{"formula": "ScAu", "sg": "Pm-3m", "case": "r2SCAN lattice parameters and atomic positions", "xc": "PBEsol", "remark": "the lattice has imaginary phonons at 295 K in one or more functionals", "ballistic-limit conductance per cross-sectional area, current crossing the (001) plane [×10¹⁵ S/m²]": 0.720, "ballistic-limit conductance per cross-sectional area, current crossing the (110) plane [×10¹⁵ S/m²]": 0.818, "ballistic-limit conductance per cross-sectional area, current crossing the (111) plane [×10¹⁵ S/m²]": 0.872}
{"formula": "monoclinic HfO2", "sg": "P21/c", "case": "Mn on Hf's site, net spin 4 μB at charge -1 and 5 μB at charge -2", "xc": "DD-r²SCAN + one-dimensional multiphonon theory with HSE06 coupling", "remark": "such values missed their lab check badly, and real capture can be far faster", "electron capture cross-section σn at 300 K via direct multiphonon emission, defect charge q = -1 before capture [cm²]": 5e-23}
{"formula": "W(110) (clean surface)", "case": "ordered monolayer of the phosphonic acid C12H27O3P (R-PO(OH)2 → RPO3H* + ½ H2, R = dodecyl)", "xc": "rev-vdW-DF2", "remark": "not checked against measurements; a small difference, which magnifies errors", "reaction energy ΔEr per molecule inserted into the monolayer (from 3.54 to 4.04 molecules/nm², negative if downhill) [eV]": -4.0, "reaction energy ΔEr per molecule inserted into the monolayer (from 4.04 to 4.72 molecules/nm², negative if downhill) [eV]": -4.8}
{"formula": "orthorhombic Hf0.5Zr0.5O2(100) on amorphous Al2O3", "case": "Zr atom (bonded to 7 O at 2.04 to 2.33 Å; 6.4 Å into the orthorhombic Hf0.5Zr0.5O2 from the interface) in a stack", "xc": "HSE06", "remark": "one small model of the interface; the alloy is an ordered stand-in", "IAO atomic charge of zirconium in the electronic ground state [e]": 1.62}
{"formula": "decomposition of adsorbed CH2C(C)CC(CH)CH to adsorbed CH2C(C)CCCH and adsorbed CH on the Ru(10-15) surface", "xc": "optB88-vdW//rev-vdW-DF2", "remark": "not checked against measurements", "reaction energy at infinite separation of the adsorbed species [eV]": -0.77}
{"formula": "Ru(0001)–amorphous SiO2–Ru(0001) junction with O added at an areal density of 1.1 nm⁻²", "case": "mean line of the regular Si atoms 3 to 5.5 Å from the metal in the amorphous SiO2 in a stack", "xc": "PBEsol ΔSCF on r²SCAN geometries", "remark": "one small model of the interface; the oxide's binding energies are probably too high", "Si 2p binding energy relative to the Fermi level, calibrated to one measured line [eV]": 103.35}
{"formula": "a-SiO2 (4.1 OH/nm²)", "case": "reaction O-H* + MoCp2H2 → O-MoH(C5H5)2* + H2 (MoCp2H2 = bis(cyclopentadienyl)dihydridomolybdenum) at a full inhibitor layer of (dimethylamino)trimethylsilane (bound by SiMe3(NMe2) + H* → SiC3H9* + C2H7N; 2.8 per nm²), less one molecule per cell,, supercell area of 1.45 nm²", "xc": "rev-vdW-DF2//r²SCAN+rVV10", "remark": "not checked against measurements; a spectator ligand has slipped on or left its metal; one patch of a glass that a learned potential made; the slab has a lower form", "apparent activation energy relative to the separated reactants [eV]": 1.80, "energy barrier with respect to the adsorbed state [eV]": 2.47, "TS energy on the inhibited surface relative to that on the uninhibited surface, each at its best site [eV]": 1.59}
{"formula": "extra Na atom in porous organosilicate glass (SiCOH) with two methyl groups to three Si", "case": "charge state +1, averaged over cells", "xc": "DD-PBE0 on r²SCAN geometries", "remark": "not checked against measurements; the glass is a bond-switching model; a saddle is unconfirmed", "migration barrier over 10 Å from the lowest-energy site [eV]": 0.64}
{"formula": "the reaction CH2NC* → CHNC* + H* on Si-terminated IrSi(011) (axes b < a < c)", "xc": "harmonic transition-state theory on RPBE//rev-vdW-DF2", "log10 of the forward rate constant in s⁻¹ at 200 °C": 2.1, "log10 of the forward rate constant in s⁻¹ at 300 °C": 3.9, "log10 of the forward rate constant in s⁻¹ at 400 °C": 5.3, "log10 kb (s⁻¹ per site, unit coverages) at 300 °C": 8.4}
{"formula": "a-InGaZnO4 at a low density of 4.75 g/cm³", "case": "O atom (neighbours Zn at 1.85 Å (which has 3 O), Ga at 1.86 Å (4 O), In at 2.19 Å (5 O)), quenched sample no. 1, free of defects, convolved with a 1 eV broadening function, energies calibrated on the observed peak of ZnO", "xc": "r²SCAN with half a core hole", "remark": "such values missed their lab check; a learned potential made the glass", "O K-edge absorption onset at a cross section of 0.25 Mb [eV]": 531.90, "O K-edge absorption centroid position in the 528–548 eV window [eV]": 538.97, "position of the 1st of 5 absorption peaks at the O K edge [eV]": 533.6, "energy of the 2nd of 5 peaks in the O K-edge XANES [eV]": 535.7, "energy of the 3rd of 5 peaks in the O K-edge XAS spectrum [eV]": 538.7, "energy of the 4th of 5 peaks in the oxygen K-edge X-ray absorption spectrum [eV]": 541.3}
{"formula": "Mg-substituted m-phase Hf0.5Zr0.5O2 (P21/c) with a Mg cation fraction of 3.12% and a compensating O-vacancy fraction of 1.56%", "case": "epitaxially strained to the (111) plane of the polar phase at +2% biaxial strain, in its own lowest-energy orientation, single Zr16Hf15MgO63 SQS", "xc": "LDA", "remark": "not checked against measurements", "relative energy with respect to the ferroelectric Pca2_1 film [meV per formula unit]": -13.2}
{"formula": "AlCl2/Cu(111)", "xc": "rev-vdW-DF2", "net adsorbate charge (Bader partitioning of the electron density) [e]": 0.37, "ΔΦ upon adsorption (1 adsorbate per 0.9 nm²) [eV]": 0.51, "upper end of the adsorbate's harmonic vibrational spectrum [1/cm]": 520}